DFT results

Calculations on the reaction HI* → H* + I* on Ir(111) precovered with 1.9 hfac per nm² (1.61 nm² cell, hfac: hexafluoroacetylacetonate) with harmonic transition-state theory on r2SCAN+rVV10//rev-vdW-DF2 (remark: the same calculation in rev-vdW-DF2 missed its lab check on clean surfaces' barriers; the saddle is mainly another motion than the bond's breaking) yield a log10 of the forward rate constant in s⁻¹ (200 °C) of 12.2, a log10 of the forward rate constant in s⁻¹ (300 °C) of 12.3, a log10 of the forward rate constant in s⁻¹ (400 °C) of 12.3 and a log10 of the backward rate constant in s⁻¹ (300 °C, per site at unit coverages) of -2.5.